At the r2SCAN level, a film with its surfaces parallel to the (100) planes of Mo<sub>2</sub>WTa<sub>3</sub> (film thickness ~9 Å, plane indexed on the ordered lattice) shows a density of states N(E) averaged over approximately E<sub>F</sub> ± 0.2 eV of 0.803 states/eV per atom.
At the PBEsol level, a film with its surfaces parallel to the (100) planes of AlScGe (approximately 8 Å thick, indexed in the ordered unit cell, with Ga on the outermost Al sites) shows a density of states N(E) averaged over approximately E<sub>F</sub> ± 0.2 eV of 0.511 states/eV per atom.